Calculated properties

Within DFT-r2SCAN, the yttrium copper sulfide Y4CuS2 (No. 63) is found to have a σ_abs/V for a small spherical nanoparticle in water at λ = 400–700 nm of 26 μm²/μm³ and a σ_abs/V for a small spherical nanoparticle in water at λ = 700–1350 nm of 8.6 μm²/μm³. the V-Cr-Ni compound VCrNi6 (No. 25) was studied in DFT-r2SCAN, where its mean atoms-in-molecules (AIM) charge on V equals 1.16 e, its mean atoms-in-molecules (AIM) charge on Cr equals 0.86 e and its mean atoms-in-molecules (AIM) charge on Ni equals -0.34 e. the barium indium telluride BaInTe2 (No. 14) was studied in r²SCAN+rVV10, where its N(EF) including spin-orbit coupling equals 0.11 per eV per atom. La4Cu3O4S4 (I-42m) was studied in DFT-r2SCAN, where its reflectance at 450 nm equals 21 %, its reflectance at 550 nm equals 18 %, its reflectance at 633 nm equals 16 % and its reflectance at 650 nm equals 17 %.